When a neutral Hf antisite on the Mo site (HfMo) in Hf₅MoN₆ [P6̄m2] (relative to the pure elements, supercell of 48 atoms) is calculated with PBEsol, the formation energy is -4.4 eV.
When Zn₂Ge₃O₈(100) [C2/m] (4.8 Å thick film) is calculated with r2SCAN, the surface energy is 0.6 J/m2.
We ran PBEsol on BAl3Sb2As2 [Cmm2] and found that its DOS near EF (about ±0.4 eV) is 0.062 states/eV per atom.
We ran HISS on TiGeO₄(110) [C2/m] (10.5 Å thick film) and found that its E_vac − E_CBM is 4.1 eV.
We ran LDA on Ti₁₇Sn [Cmme] (distant pair) (remark: doubtful: it includes the strain energy of another functional's geometry) and found that its pair binding energy (negative = bound) is 0.104 eV.
When Ru at the In position (RuIn) in yttrium indium oxide [P6₃cm] (1/6 substitution) is calculated with r2SCAN (remark: doubtful: differences from other cells or methods may come from unequal k-meshes, smearings or other settings), the largest on-site spin moment is 1.967 μB.
When CoPd₃Ni₄(100) [I4/mmm] (3.7 Å thick film) is calculated with PBEsol, the E_vac − EF is 5.0 eV.
We ran HSE06 on Se at the S position (SeS) (next to 3 Mo) in ordered W₀.₂₅Mo₀.₇₅STe [P6̄m2] (1/16 substitution) (remark: doubtful: it includes the strain energy of another functional's geometry) and found that its energy of substitution is 0.1 eV.